Q: What does HSE06 give for an O vacancy near the SiO₂/4H-SiC interface on the polar basal-plane faces (3.8 Å into amorphous SiO₂ from interface 2 (C face, (0001̄), of 4H-SiC), site bonded to 2 Si) (remark: one site in one model; a metastable level; this method missed its lab check)?
A: The transition level above valence band of amorphous SiO2 (+1/0) is 3.02 eV and the transition level below conduction band of amorphous SiO2 (+1/0) is 4.46 eV.

Q: What does HSE06 give for an interstitial H atom near the interface of a SiO₂ layer on Si(110) (7.7 Å on the Si side of interface 1, coordinated by 2 Si at charge +1 and by 1 Si at charge -1) (remark: one site in one model; a metastable level; this method missed its lab check)?
A: The transition level above valence band of amorphous SiO2 (0/-1) is 4.16 eV and the transition level below conduction band of amorphous SiO2 (0/-1) is 3.31 eV.

Task: estimate the HSE06 result for an O vacancy near the interface of monoclinic HfO2(001) on amorphous SiO2 (0.2 Å into the monoclinic HfO2 from interface 1, at a site bonded to 2 Hf + 1 Si) (remark: one site in one model; this method missed its lab check).
Answer: transition level above valence band of amorphous SiO2 (-1/-2) 6.12 eV and transition level below conduction band of amorphous SiO2 (-1/-2) 1.36 eV

Q: What does HSE06 give for a Si dangling bond (backed by three O) near the interface of SiO2 on Si0.5Ge0.5(001) strained to Si (3.2 Å into the amorphous SiO2 from interface 2) (remark: one site in one model; one charge is only metastable; this method missed its lab check)?
A: The transition level above valence band of amorphous SiO2 (0/-1) is 5.44 eV and the transition level below conduction band of amorphous SiO2 (0/-1) is 2.03 eV.

Task: estimate the HSE06 result for H interstitial near the amorphous SiO₂/amorphous InGaZnO₄ interface (d = 0.9 Å from interface 1 into a-InGaZnO₄, bonding: 1 O (q = +1), 2 Ga (q = -1)) (remark: one site in one model; one charge is only metastable; this method missed its lab check).
Answer: transition level above valence band of amorphous SiO2 (+1/-1) 4.15 eV and transition level below conduction band of amorphous SiO2 (+1/-1) 3.32 eV

Task: estimate the HSE06 result for missing N atom near the interface of a SiO₂ film on GaN(11̄00) (1.8 Å deep in GaN, measured from interface 2, 4-fold coordinated by Ga) (remark: one site in one model; one charge is only metastable; the defect moves or rebonds away from this site; this method missed its lab check).
Answer: transition level above valence band of amorphous SiO2 (+1/-1) 4.92 eV and transition level below conduction band of amorphous SiO2 (+1/-1) 2.56 eV

Q: What does HSE06 give for an O vacancy near the interface of orthorhombic Hf0.5Zr0.5O2(100) on amorphous SiO2 (5.8 Å into the amorphous SiO2 from interface 2, at a site bonded to 2 Si) (remark: one site in one model; a metastable level; this method missed its lab check)?
A: The transition level above valence band of amorphous SiO2 (+1/0) is 1.45 eV and the transition level below conduction band of amorphous SiO2 (+1/0) is 6.02 eV.

Task: estimate the HSE06 result for near-interfacial O_i defect in a SiO₂/Si₃N₄ stack (amorphous Si₃N₄ layer, 2.9 Å away from interface 1, bonded to 2 silicon atom(s) when the charge is +1 and 2 when it is -2) (remark: one site in one model; a metastable level; includes a wider rearrangement of the stack; not converged with the cell's size; this method missed its lab check).
Answer: transition level above valence band of amorphous SiO2 (-1/-2) 5.26 eV and transition level below conduction band of amorphous SiO2 (-1/-2) 2.22 eV